Calculated properties

r2SCAN+rVV10 run on Rb3Ag2PdBr9 (P-3m1) finished: interband part of Im ε(ω) at a photon energy of 3 eV = 0.93, interband part of Im ε(ω) at a photon energy of 5 eV = 1.4
DFT-r2SCAN run on Ga2Ta3 (P4/mbm, No. 127) finished: interband part of Im ε(ω) at a photon energy of 0.5 eV = 46, interband part of Im ε(ω) at a photon energy of 0.75 eV = 39, interband part of Im ε(ω) at a photon energy of 1 eV = 28, interband part of Im ε(ω) at a photon energy of 1.25 eV = 26, interband part of Im ε(ω) at a photon energy of 1.5 eV = 25, interband part of Im ε(ω) at a photon energy of 2 eV = 18
DFT-r2SCAN run on CScZr (P21/c, No. 14) finished: interband part of Im ε(ω) at a photon energy of 0.5 eV = 38, interband part of Im ε(ω) at a photon energy of 0.75 eV = 24, interband part of Im ε(ω) at a photon energy of 1 eV = 26, interband part of Im ε(ω) at a photon energy of 1.25 eV = 19, interband part of Im ε(ω) at a photon energy of 1.5 eV = 17, interband part of Im ε(ω) at a photon energy of 2 eV = 9.1
DFT-r2SCAN run on Ba2RhZn2 (C2/m, No. 12) finished: interband part of Im ε(ω) at a photon energy of 3 eV = 7.3, interband part of Im ε(ω) at a photon energy of 5 eV = 3.3
DFT-r2SCAN run on IrMg (Pm-3m, No. 221) finished: interband part of Im ε(ω) at a photon energy of 3 eV = 8.3, interband part of Im ε(ω) at a photon energy of 5 eV = 4.9
DFT-r2SCAN run on Hg3Mg3Pd2 (P-62m, No. 189) finished: interband part of Im ε(ω) at a photon energy of 3 eV = 6.3, interband part of Im ε(ω) at a photon energy of 5 eV = 3.6
DFT-r2SCAN run on GaMo5Ta6 (Immm, No. 71) finished: interband part of Im ε(ω) at a photon energy of 0.5 eV = 83, interband part of Im ε(ω) at a photon energy of 0.75 eV = 65, interband part of Im ε(ω) at a photon energy of 1 eV = 45, interband part of Im ε(ω) at a photon energy of 1.25 eV = 38, interband part of Im ε(ω) at a photon energy of 1.5 eV = 36, interband part of Im ε(ω) at a photon energy of 2 eV = 28
DFT-r2SCAN run on Ba6AgIn5 (Cmmm) finished: interband part of Im ε(ω) at a photon energy of 3 eV = 4.8, interband part of Im ε(ω) at a photon energy of 5 eV = 3.6
DFT-r2SCAN run on As2BaNiRh (I-4m2, No. 119) finished: interband part of Im ε(ω) at a photon energy of 0.5 eV = 41, interband part of Im ε(ω) at a photon energy of 0.75 eV = 26, interband part of Im ε(ω) at a photon energy of 1 eV = 16, interband part of Im ε(ω) at a photon energy of 1.25 eV = 10, interband part of Im ε(ω) at a photon energy of 1.5 eV = 8.3, interband part of Im ε(ω) at a photon energy of 2 eV = 8.2
DFT-r2SCAN run on ZrIn5 (Cm) finished: interband part of Im ε(ω) at a photon energy of 0.5 eV = 99, interband part of Im ε(ω) at a photon energy of 0.75 eV = 66, interband part of Im ε(ω) at a photon energy of 1 eV = 59, interband part of Im ε(ω) at a photon energy of 1.25 eV = 52, interband part of Im ε(ω) at a photon energy of 1.5 eV = 49, interband part of Im ε(ω) at a photon energy of 2 eV = 37
DFT-r2SCAN run on Ge2InLa (P42mc, No. 105) finished: interband part of Im ε(ω) at a photon energy of 3 eV = 21, interband part of Im ε(ω) at a photon energy of 5 eV = 9.0
DFT-r2SCAN run on CHf3Zn3 (Fd-3m, No. 227) finished: interband part of Im ε(ω) at a photon energy of 0.5 eV = 53, interband part of Im ε(ω) at a photon energy of 0.75 eV = 42, interband part of Im ε(ω) at a photon energy of 1 eV = 44, interband part of Im ε(ω) at a photon energy of 1.25 eV = 30, interband part of Im ε(ω) at a photon energy of 1.5 eV = 25, interband part of Im ε(ω) at a photon energy of 2 eV = 19
DFT-r2SCAN run on BaPtCuIn5 (Imm2) finished: interband part of Im ε(ω) at a photon energy of 0.5 eV = 44, interband part of Im ε(ω) at a photon energy of 0.75 eV = 45, interband part of Im ε(ω) at a photon energy of 1 eV = 48, interband part of Im ε(ω) at a photon energy of 1.25 eV = 45, interband part of Im ε(ω) at a photon energy of 1.5 eV = 34, interband part of Im ε(ω) at a photon energy of 2 eV = 24
DFT-r2SCAN run on NaZn13-type BaCu13 finished: interband part of Im ε(ω) at a photon energy of 3 eV = 9.9, interband part of Im ε(ω) at a photon energy of 5 eV = 3.2
DFT-r2SCAN run on HfIr5Nb4 (P4/mmm, No. 123) finished: interband part of Im ε(ω) at a photon energy of 3 eV = 28, interband part of Im ε(ω) at a photon energy of 5 eV = 13
DFT-r2SCAN run on Ba3YZn4 (P4/mmm) finished: interband part of Im ε(ω) at a photon energy of 0.5 eV = 69, interband part of Im ε(ω) at a photon energy of 0.75 eV = 55, interband part of Im ε(ω) at a photon energy of 1 eV = 25, interband part of Im ε(ω) at a photon energy of 1.25 eV = 18, interband part of Im ε(ω) at a photon energy of 1.5 eV = 14, interband part of Im ε(ω) at a photon energy of 2 eV = 11
DFT-r2SCAN run on MoSi2Zr2 (P4/mbm, No. 127) finished: interband part of Im ε(ω) at a photon energy of 0.5 eV = 55, interband part of Im ε(ω) at a photon energy of 0.75 eV = 39, interband part of Im ε(ω) at a photon energy of 1 eV = 33, interband part of Im ε(ω) at a photon energy of 1.25 eV = 35, interband part of Im ε(ω) at a photon energy of 1.5 eV = 31, interband part of Im ε(ω) at a photon energy of 2 eV = 22
DFT-r2SCAN run on CoCrGaV (F-43m, No. 216) finished: interband part of Im ε(ω) at a photon energy of 0.5 eV = 22, interband part of Im ε(ω) at a photon energy of 0.75 eV = 29, interband part of Im ε(ω) at a photon energy of 1 eV = 17, interband part of Im ε(ω) at a photon energy of 1.25 eV = 14, interband part of Im ε(ω) at a photon energy of 1.5 eV = 16, interband part of Im ε(ω) at a photon energy of 2 eV = 28
DFT-r2SCAN run on Cu6InZn5 (Cmmm, No. 65) finished: interband part of Im ε(ω) at a photon energy of 0.5 eV = 31, interband part of Im ε(ω) at a photon energy of 0.75 eV = 13, interband part of Im ε(ω) at a photon energy of 1 eV = 6.6, interband part of Im ε(ω) at a photon energy of 1.25 eV = 3.0, interband part of Im ε(ω) at a photon energy of 1.5 eV = 1.6, interband part of Im ε(ω) at a photon energy of 2 eV = 3.8
r2SCAN+rVV10 run on AgS2Se6Ta4 (C2/m, No. 12) finished: interband part of Im ε(ω) at a photon energy of 0.5 eV = 24, interband part of Im ε(ω) at a photon energy of 0.75 eV = 5.5, interband part of Im ε(ω) at a photon energy of 1 eV = 4.3, interband part of Im ε(ω) at a photon energy of 1.25 eV = 4.3, interband part of Im ε(ω) at a photon energy of 1.5 eV = 1.8, interband part of Im ε(ω) at a photon energy of 2 eV = 3.6
DFT-r2SCAN run on Y2MgPt4Si3 (P-4m2) finished: interband part of Im ε(ω) at a photon energy of 3 eV = 7.4, interband part of Im ε(ω) at a photon energy of 5 eV = 7.7
DFT-r2SCAN run on InN2Sc4Sn (P-6m2, No. 187) finished: interband part of Im ε(ω) at a photon energy of 0.5 eV = 34, interband part of Im ε(ω) at a photon energy of 0.75 eV = 27, interband part of Im ε(ω) at a photon energy of 1 eV = 28, interband part of Im ε(ω) at a photon energy of 1.25 eV = 34, interband part of Im ε(ω) at a photon energy of 1.5 eV = 18, interband part of Im ε(ω) at a photon energy of 2 eV = 12
DFT-r2SCAN run on LaNi2Sb2 (C2/m, No. 12) finished: interband part of Im ε(ω) at a photon energy of 0.5 eV = 30, interband part of Im ε(ω) at a photon energy of 0.75 eV = 26, interband part of Im ε(ω) at a photon energy of 1 eV = 25, interband part of Im ε(ω) at a photon energy of 1.25 eV = 23, interband part of Im ε(ω) at a photon energy of 1.5 eV = 20, interband part of Im ε(ω) at a photon energy of 2 eV = 14
DFT-r2SCAN run on Hf3Pt12Zr (P4/mmm, No. 123) finished: interband part of Im ε(ω) at a photon energy of 0.5 eV = 0.64, interband part of Im ε(ω) at a photon energy of 0.75 eV = 1.0, interband part of Im ε(ω) at a photon energy of 1 eV = 5.6, interband part of Im ε(ω) at a photon energy of 1.25 eV = 15, interband part of Im ε(ω) at a photon energy of 1.5 eV = 25, interband part of Im ε(ω) at a photon energy of 2 eV = 39